Simulation summary

compound & symmetry & system & method & remark & result & measured \\
\hline
GaAsO$_{3}$ & R3m & - & TASK & - & hole effective mass m$_{h}$* harmonically averaged over directions 1.652 m₀ & - \\
H4NF & P63mc & - & HSE06+BSE & - & ground-state direct-exciton binding energy 2.092 eV; energy of the first bright exciton 6.119 eV; refractive index n at 589 nm with electron-hole interaction 1.393 & refractive index = 1.312 (solid, extrapolated to infinite wavelength) \\
CoRh2Pt & I-4m2 & on the lattice of RuRh2Pt & HSE06 hybrid DFT & doubtful: the run may have ended in a false, metastable or unconverged electronic or spin state; without LO-TO splitting & highest Γ-point phonon frequency 247 cm^-1 & - \\
InCo$_{3}$C & Pm-3m & - & MACE-MPA-0 (machine-learned potential) & - & largest normal-mode wavenumber at the simulation cell's Brillouin-zone center 555.1 cm^-1 & - \\
Te$_{2}$O$_{3}$F$_{2}$ & P-1 & -1% (001) biaxial strain & r2SCAN+D3(BJ) & - & average volume per atom 14.2 Å³/atom & - \\
Ni$_{2}$CoAu$_{3}$O$_{6}$ & C2/m & - & DFT (PBEsol) & not the ground state; doubtful: the cell and its end members may not have kept one structure & mixing enthalpy with respect to R-3m AuCoO$_{2}$ and R-3m AuNiO$_{2}$ -0.621 meV atom⁻¹ & - \\
Ga$_{3}$N$_{2}$As & P6$_{3}$mc & - & DFT (PBEsol) & without LO-TO splitting & highest Γ-point phonon frequency 618 cm^-1 & - \\
Ba2AlAsO6 & Fm-3m & - & DFT-LDA & - & average volume per atom 11.6 Å³/atom & - \\
Hf2ZrTi3N6 & C2/m & -1.6% uniaxial strain along [100] & DFT (PBEsol) & - & lowest zone-centre optic mode frequency (negative when imaginary) 109.3 cm^-1 & - \\
Rb2Mg2AsSb & P4mm & - & PET-MAD-S 1.6 (machine-learned potential) & - & formation enthalpy -0.78 eV/atom & - \\
Hf$_{2}$Lu$_{2}$O$_{5}$Se$_{2}$ & I4/mmm & - & HSE06 hybrid DFT & - & theoretical lowest direct band-gap energy E$_{dir}$ 3.155 eV & - \\
AgLaCaSeTe$_{2}$ & Cmcm & - & r2SCAN meta-GGA & - & hole effective mass m$_{h}$* harmonically averaged over directions 0.541 m₀ & - \\